Within r²SCAN+SOC, Ir1 Pt1 (space group P4/nmm) (remark: doubtful: the average over energy may be far from the value at the Fermi level itself, and can even change the other way) is found to have an electronic density of states near the Fermi level (within about 0.4 eV) of 1.085 states/eV per atom.